Computed values

* single Bi atom adsorbed at the B step edge (triangular microfacet) of Pd(111): transition-state theory on r²SCAN+rVV10 with PBEsol's prefactor (remark: this method missed its lab check on barriers; the slab's magnetism may be an artefact; the prefactor is assumed, and may be tenfold off; only a scale, as the barrier is under 3 kT) exchange rate per path for step descent at 400 °C 9.5e+10 s⁻¹
* CH3C(C)NH2 adsorbed on Co/Si-terminated CoSi2(110): rev-vdW-DF2 net Bader charge of the adsorbate -1.18 e, adsorbate-induced work function change, one adsorbate per 1.21 nm² -1.02 eV, highest adsorbate normal-mode frequency (harmonic approximation) 3589 cm⁻¹